Simulation summary

Q: What does DFT (r2SCAN) give for Ba2Sr6In (Pm)?
A: The logarithmic volume derivative of the magnetic moment is 0.04 and the bulk modulus is 11.3 GPa.

Q: What does DFT (r2SCAN) give for GdMnGe (Pnma)?
A: The ρλ product along the least favorable axis is 181 ×10⁻¹⁶ Ω m².

Q: What does DFT (r2SCAN) give for HfZr3Co8 (R3m)?
A: The μ0M is 0.57 T and the DOS spin polarization at EF is 27 %.

Q: What does DFT (r2SCAN) give for LaRuIrP2 (P4/nmm)?
A: The DOS(EF) (with SOC) is 0.30 per eV per atom and the cohesive energy per atom with spin-orbit coupling (SOC) is 5.78 eV atom⁻¹.